r²SCAN gives AuIn2 [No. 62] (+1.6% biaxial strain in the (100) plane) a maximum distance from In to its first-shell neighbors of 3.582 angstrom and a strain component in the direction normal to (100) of -2.240 %.